Simulation summary

DFT-HSE06 gives triclinic C15H15N3OS (P-1) a computed Eg^dir of 3.38 eV and a computed electronic band gap Eg with SOC included of 3.30 eV.